{"formula": "monoclinic HfO2", "sg": "P21/c", "case": "Lu on Hf's site next to Sn on Hf's site, charge +1, spin 1, about C1 symmetry, nucleus: Lu with 7 O at 2.19 to 2.38 Å, part of the defect, 2.23 Å from the atom with the most spin", "xc": "DD-PBE0 on HSE06 geometries", "integrated spin magnetization in the atom's Voronoi volume [electrons]": 0.009}